{"compound": "bare Si(100), with buckled dimers (p(2×2))", "system": "band of the Si-N stretch of N bonded to two C and Si (mixed with the motion of the slab's own bonds; symmetric N-C stretch of CH3 bonded to N; one mode per cell) at the reacting site after the step SiMe3(NMe2) → SiMe3* + NMe2*, 1.2 nm² cell", "method": "DFT-PBEsol", "remark": "not checked against measurements; the product may have lower forms", "infrared intensity per cell for polarization perpendicular to the surface [km/mol]": 3.1}
{"compound": "amorphous SiO2 capacitor with W(110) electrodes and 1.8 excess O atoms per nm²", "system": "O atom (bonded to 1 Si at 1.61 Å and 1 W at 1.95 Å with an angle of 135°; 2.2 Å into the amorphous SiO2 from the electrode's outer plane) in a stack", "method": "PBEsol ΔSCF on r²SCAN geometries", "remark": "atoms' shifts narrowly missed their lab check; one small model of the interface; the stack has a lower, rebuilt form; the shift's zero is unsure by a few tenths of an eV", "O 1s core-electron binding energy shift (ΔCEBE), zeroed at the mean for amorphous SiO2 lying 3 to 5.5 Å from the metal [eV]": -1.56, "initial-state part of the O 1s XPS chemical shift, measured from the mean peak position 3–5.5 Å away from the metal in the amorphous SiO2 [eV]": -0.06, "final-state contribution to the O 1s core-level shift relative to the mean line in amorphous SiO2 3 to 5.5 Å from the metal [eV]": -1.50}
{"compound": "Sc3RuC4", "space_group": "Immm, #71", "system": "r2SCAN structure, axes a < b < c", "method": "PBEsol + Boltzmann transport with a constant mean free path", "remark": "the same calculation in r2SCAN missed its lab check; the lattice has imaginary phonons at 295 K in one or more functionals; the mean Hall coefficient's sign depends on the scattering that is assumed; so anisotropic that a polycrystal's value can lie far from the mean", "low-field ordinary Hall constant at 295 K for a field applied along the a direction (positive if hole-like) [×10⁻¹⁰ m³/C]": -0.506, "initial slope dρ_H/dB of the ordinary Hall resistivity for B ∥ b at 295 K (negative if electron-like) [×10⁻¹⁰ m³/C]": -5.70, "initial slope dρ_H/dB of the ordinary Hall resistivity at 295 K for B ∥ c (negative if electron-like) [×10⁻¹⁰ m³/C]": -0.791, "low-field ordinary Hall constant at 295 K, averaged over field directions (positive if hole-like) [×10⁻¹⁰ m³/C]": -2.33}
{"compound": "Ru(acac)2* on the Ru(0001) surface", "system": "acac: acetylacetonate", "method": "rev-vdW-DF2", "net QTAIM charge on the adsorbate [e]": -1.40, "ΔΦ (after minus before adsorption) at one adsorbate per 1.59 nm² [eV]": -1.01, "highest harmonic vibrational frequency of the adsorbate [cm-1]": 3041}
{"compound": "a-InGaO (In:Ga = 1:1)", "system": "Ga atom (bonded to 5 O at 1.83 to 2.08 Å), defect-free, quenched sample 3", "method": "LAK on r²SCAN geometries", "remark": "such values missed their lab check; a learned potential made the glass", "⁷¹Ga quadrupolar coupling constant C_Q [MHz]": -23.8}
{"compound": "the aqueous cleavage of the Si-C bond of Si(CH2SiH3)2(OH)-CH2SiH3 (a cluster model of SiC or SiCO) by HF", "system": "3 further explicit waters, etchant at 1 mol/L, dissociative path", "method": "LC-ωPBE-D3(BJ)/SMD//B3LYP-D4", "remark": "this method missed its lab check; no saddle was found, so a constrained structure stands in for it; in ωB97M-V/SMD it lies below a neighboring minimum, so is no barrier from that side", "Gibbs free energy change ΔG on going from the separated reactants to the second TS (Si–C scission and hydrogen transfer) at 25 °C [kJ/mol]": 144.4}
{"compound": "amorphous In-Ga-Zn-O (In:Ga:Zn = 3:1:1)", "system": "O atom (bonded to 3 In and 1 Zn; 3.40 Å from the defect) at an O vacancy holding one H (charge -1; as H on metal; the missing O was bonded to 2 In and 2 Zn; nearest metals Ga at 1.6 Å, In at 1.6 Å, Zn at 2.1 Å, Ga at 3.2 Å and Zn at 3.4 Å)", "method": "LAK on r²SCAN geometries", "remark": "such values missed their lab check; a learned potential made the glass; it may ionize in a larger cell; metals trap two of the electrons, and in HSE06 such forms are almost never as stable as charge +1", "NQCC C_Q for ¹⁷O [MHz]": -1.67}
{"compound": "hydroxylated α-Al2O3(0001) surface with 15.3 bridging OH groups per nm²", "system": "Si atom (bonded to 2 F, and to O of the surface) of intact adsorbed SiF2, coverage 0.73 per nm²", "method": "HSE06 ΔSCF on r²SCAN+rVV10 geometries", "remark": "its lab check passed, but had no case like this", "BE(Si 2p3/2) relative to E_vac of the surface prior to adsorption (single-line experimental calibration) [eV]": 106.27}
{"compound": "gas-phase reaction WOF4 → WOF3 + F", "method": "a collision-limit estimate on ωB97M-V//PBE0-D3(BJ) with Lindemann falloff", "remark": "not checked against measurements", "upper-limit log10 k (k in s⁻¹) at 300 °C with 100 Pa of N2 as bath gas": -29.6}
{"compound": "monoclinic diarsenic triselenide", "space_group": "P21/c, #14", "system": "Ti_i defect", "method": "r²SCAN+rVV10 with HSE06 band edges", "remark": "a lower state may be missing; less sure for a partly filled d or f shell", "(3+/2+) charge transition level above the VBM [eV]": 0.48, "(3+/2+) charge transition level below the CBM [eV]": 1.51, "(2+/0) charge transition level above the VBM [eV]": 0.81, "(2+/0) charge transition level below the CBM [eV]": 1.19, "(0/2-) charge transition level above the VBM [eV]": 1.50, "(0/2-) charge transition level below the CBM [eV]": 0.50}
{"compound": "gaseous Mo(allyl)2", "system": "name: bis(allyl)molybdenum", "method": "ωB97M-V//ωB97X-D3(BJ)", "remark": "a ground state's spin is unsure", "Mo-centred 4d character of the orbital holding the additional electron in the structurally relaxed anion [%]": 56, "C-centred 2p character of the orbital holding the additional electron in the structurally relaxed anion [%]": 32, "Mo-centred 5s character of the orbital holding the additional electron in the structurally relaxed anion [%]": 7, "RMS orbital radius of the additional electron in the relaxed negative ion [angstrom]": 1.9}
{"compound": "amorphous InGaZnO4 with a surface OH density of 6.9 nm⁻²", "system": "surface O atom (bonded to H and In; donating an H bond to O; 0.4 Å above the adsorbate-free surface's top heavy atom) beside intact adsorbed SiMe2(NMe2)2, coverage 0.86 per nm²", "method": "r²SCAN ΔSCF on r²SCAN+rVV10 geometries", "remark": "its lab check passed, but had no case like this; one small patch, and a learned potential made the glass; the surface is metastable, as it has a lower form; a bond of the surface opens", "BE(O 1s) relative to E_vac of the surface prior to adsorption (single-line experimental calibration) [eV]": 534.85, "oxygen 1s core-electron binding energy shift (ΔCEBE) from the same level in the substrate [eV]": 0.30, "initial-state component of the O 1s binding energy shift with respect to the substrate line [eV]": -0.80, "screening component of the substrate-referenced oxygen 1s binding-energy shift [eV]": 1.10}
{"compound": "cubic indium monophosphide", "space_group": "F-43m, #216", "system": "Si_i defect, charge +2, no free-carrier scattering", "method": "PBEsol (partly with r²SCAN force constants) + T-matrix and Boltzmann transport", "remark": "the same calculation in r2SCAN missed its lab check on dopants that give free carriers; the defect's scattering is probably a little low", "defect concentration for a 10% reduction in lattice thermal conductivity at 300 K [cm^-3]": 4.1e+18, "defect concentration for a 50% reduction in lattice thermal conductivity at 300 K [cm^-3]": 6.3e+19}
{"compound": "bare CoSi2(111), ending in a Si-Co-Si trilayer", "system": "intact adsorbed acetic acid, coverage 0.91 per nm²", "method": "r²SCAN on r²SCAN+rVV10 geometries", "remark": "at best metastable, as a reacted form is lower", "post-adsorption work function φ [eV]": 4.01}
{"compound": "Pca2₁ Hf0.25Zr0.75O2 with 12.5% Y on cation sites, compensated by vacancies on 3.12% of O sites", "system": "stress-free, one quasi-random Zr21Hf7Y4O62 cell", "method": "DFT-HSE06", "remark": "not checked against measurements; a more distorted form of the stress-free polar phase is lower", "computed E_g (counting any defect levels) [eV]": 5.24}
{"compound": "surface decomposition of CH2CHCCH* to CH2CHCC* + H* on the Al termination of Al3Ta(110)", "method": "rev-vdW-DF2", "transition-state C–H bond length for the bond being broken [angstrom]": 1.80, "magnitude of the TS imaginary frequency with the slab atoms held fixed [cm-1]": 873, "net Bader charge of the adsorbate at the transition state [e]": -3.29, "ΔZPE‡ (forward) [eV]": -0.16}
{"compound": "m-zirconium(IV) oxide", "system": "Ti_Zr defect, charge +2, spin 1, about C1 symmetry, nucleus: Ti with 7 O at 1.89 to 2.17 Å, part of the defect, 2.11 Å from the atom with the most spin", "method": "r²SCAN on HSE06 geometries", "remark": "a lower, rearranged state exists", "Voronoi spin population of the atom [electrons]": -0.057}
{"compound": "(Li, V)-codoped w-AlN with Li on 4.17% and V on 4.17% of cation sites", "system": "stress-free, one quasi-random Al44Li2V2N48 cell, uniform polarization reversal through the layered hexagonal structure", "method": "r²SCAN+rVV10", "average anion displacement during polarization switching, measured against the cations [angstrom]": 1.165, "anion effective charge Z_eff averaged over its displacement [e]": -2.99}
{"compound": "reaction ZrF(NH2)(g) → Zr(NH2)(g) + F(g)", "method": "ωB97M-V//ωB97X-D3(BJ)", "remark": "not checked against measurements; a ground state's spin is unsure", "bond dissociation energy at 0 K [eV]": 6.59}
{"compound": "alpha-quartz silicon(IV) oxide", "space_group": "P3221, #154", "system": "B_Si–Mg_Si pair, charge -2, spin 1/2, about C1 symmetry, nucleus: Si with 4 O at 1.59 to 1.63 Å, 3.09 Å from the atom with the most spin", "method": "r²SCAN on HSE06 geometries", "remark": "the isotropic part lacks core polarization", "²⁹Si a_iso [MHz]": 2.65, "anisotropic HF interaction constant b for ²⁹Si (defined by A∥ = a + 2b) [MHz]": -0.52}
{"compound": "titanium(III) nitride", "space_group": "Fm-3m, #225", "system": "S at a vacancy trap on the N sublattice, S next to 6 Ti, including the vacancy's formation, S taken from S2 gas, removed N referred to the pure element", "method": "PBEsol on rescaled r²SCAN geometries", "remark": "not checked against measurements", "energy of solution ΔE_sol (ZPE not included) [eV]": 2.50, "solution energy with zero-point vibrational energy (ZPVE) evaluated at the r2SCAN level [eV]": 2.55}
{"compound": "AlH3(N(CH3)3) adsorbed on Al/Ir-terminated IrAl(110)", "method": "rev-vdW-DF2", "ΔE_ZPE upon adsorption [eV]": 0.04, "net QTAIM charge on the adsorbate [e]": 0.89, "ΔΦ (after minus before adsorption) at one adsorbate per 1.02 nm² [eV]": -1.77, "highest harmonic vibrational frequency of the adsorbate [cm-1]": 3045}
{"compound": "H interstitial in amorphous In-Ga-Zn-O (In:Ga:Zn = 1:3:6)", "method": "DFT-r2SCAN", "remark": "a learned potential made the glass; not checked against measurements; the RPA puts such levels lower in energy", "standard deviation of ε(+1/-1) across sites (hydride only for q = -1) [eV]": 0.18}
{"compound": "a C dangling bond (backed by three C, a C on a Si site of the top layer) near the interface of SiO2 on the polar faces of 4H-SiC (model 4)", "system": "0.9 Å into the 4H-SiC from interface 1, the Si face, (0001), of 4H-SiC against SiO2, total charge 0, reaction: C-H + H2O → C-OH + H2", "method": "r²SCAN + transition-state theory with a kT/h prefactor", "remark": "one path at one site in one model; not checked against measurements", "log10 of the ZPE-corrected forward rate constant in s⁻¹ at 125 °C": -43.9, "log10 of the ZPE-corrected forward rate constant in s⁻¹ at 400 °C": -20.4}